{"formula": "diamond-cubic Ge", "sg": "Fd-3m", "case": "Ga on Ge's site next to interstitial Li", "xc": "HSE06 hybrid DFT", "remark": "shallow levels aren't counted", "most favorable charge state for all EF from VBM to CBM [e]": 0}